DFT results

With PET-OMAD-S (machine-learned potential), we obtain for GaB2Sb3 (space group P3m1) an E_form of 0.33 eV atom⁻¹.
Calculations on SnIrTe (space group P2_1/c) with BLYP (remark: doubtful: it includes the strain energy of another functional's geometry) yield an E_form of -0.09 eV atom⁻¹.